With r2SCAN, we obtain for N_O in amorphous In-Ga-Zn-O (In:Ga:Zn = 10:1:1) (remark: a learned potential made the glass; not checked against measurements, and a related check on crystals missed; a single hole may be bound too weakly) a σ of ε(+1/0) over sites of 0.33 eV, a σ of ε(0/-1) over sites of 0.43 eV, a SD over sites of the (+1/0) CTL above the VBM of 0.30 eV and a SD over sites of the (0/-1) CTL above the VBM of 0.46 eV. With r2SCAN, we obtain for amorphous gallium zinc oxide (Ga:Zn = 1:1 in atomic ratio) with interstitial hydrogen (remark: a learned potential made the glass; not checked against measurements; the RPA puts such levels lower in energy) a σ[ε(+1/-1)] over sites (q = -1: hydride only) of 0.17 eV. Calculations on an O vacancy in amorphous In-Ga-Zn oxide (In:Ga:Zn = 2:3:1) with HSE06 (remark: a learned potential made the glass; not checked against measurements; the RPA puts such levels lower in energy; some of its traps are shallow in r2SCAN, and may ionise in a larger cell) yield a σ of ε(+2/0) over sites of 0.40 eV, a σ of ε(+2/0) over sites, after any downhill hop at each charge of 0.33 eV and a SD over sites of the +2/0 charge transition level, without a site change between charge states of 0.36 eV. With HISS, we obtain for H_O in a-InZnO (In:Zn = 5:1) (remark: a learned potential made the glass; not checked against measurements; leaves out sites that trap nothing; some of its traps are shallow in r2SCAN, and may ionise in a larger cell) a σ of ε(+1/-1) over sites of 0.33 eV and a σ of ε(+1/-1) over sites, after any downhill hop at each charge of 0.26 eV. With HSE06 (relaxed in HSE06), we obtain for amorphous indium zinc oxide (In:Zn = 1:2 in atomic ratio) with interstitial oxygen (remark: a learned potential made the glass; not checked against measurements, and a related check on crystals missed) a σ of ε(0/-2) over sites of 0.25 eV, a σ of ε(0/-1) over sites of 0.33 eV, a σ of ε(-1/-2) over sites of 0.34 eV, a SD over sites of the (0/-2) CTL above the VBM of 0.23 eV, a SD over sites of the (0/-1) CTL above the VBM of 0.31 eV and a SD over sites of the (-1/-2) CTL above the VBM of 0.33 eV. With r2SCAN, we obtain for a-In-Ga-Zn-O (In:Ga:Zn = 1:4:1) containing an H_i defect (remark: a learned potential made the glass; not checked against measurements; the RPA puts such levels lower in energy; some of its traps are shallow in r2SCAN, and may ionise in a larger cell) a σ of ε(+1/-1) over sites of 0.17 eV and a σ of ε(+1/-1) over sites, after any downhill hop at each charge of 0.15 eV. Calculations on N on O's site in amorphous In-Ga-Zn oxide (In:Ga:Zn = 1:3:2) with r2SCAN (remark: a learned potential made the glass; not checked against measurements, and a related check on crystals missed; a single hole may be bound too weakly) yield a σ of ε(+1/0) over sites of 0.40 eV, a σ of ε(0/-1) over sites of 0.25 eV, a SD over sites of the (+1/0) CTL above the VBM of 0.40 eV and a SD over sites of the (0/-1) CTL above the VBM of 0.26 eV. With r2SCAN, we obtain for H_O in a-InGaO (In:Ga = 1:1) (remark: a learned potential made the glass; not checked against measurements; the RPA puts such levels lower in energy; some of its traps are shallow in r2SCAN, and may ionise in a larger cell) a σ of ε(+1/-1) over sites of 0.31 eV and a σ of ε(+1/-1) over sites, after any downhill hop at each charge of 0.27 eV. With HSE06, we obtain for O-site H (H_O) in a low-density amorphous InGaZnO₄ model (5.53 g/cm³) (remark: a learned potential made the glass; not checked against measurements; the RPA puts such levels lower in energy; some of its traps are shallow in r2SCAN, and may ionise in a larger cell) a σ of ε(+1/-1) over sites of 0.28 eV and a σ of ε(+1/-1) over sites, after any downhill hop at each charge of 0.25 eV. Calculations on amorphous indium gallium oxide (In:Ga = 1:5 in atomic ratio) with interstitial oxygen with DD-PBE0 (remark: a learned potential made the glass; not checked against measurements, and a related check on crystals missed) yield a σ of ε(0/-2) over sites of 0.22 eV and a SD over sites of the (0/-2) CTL above the VBM of 0.24 eV. Calculations on oxygen vacancy (V_O) in amorphous indium gallium zinc oxide with In:Ga:Zn = 2:1:2 with HSE06 (relaxed in HSE06) (remark: a learned potential made the glass; not checked against measurements; the RPA puts such levels lower in energy; leaves out sites that trap nothing; some of its traps are shallow in r2SCAN, and may ionise in a larger cell) yield a σ of ε(+2/0) over sites of 0.39 eV, a σ of ε(+2/0) over sites, after any downhill hop at each charge of 0.39 eV and a SD over sites of the +2/0 charge transition level, without a site change between charge states of 0.29 eV.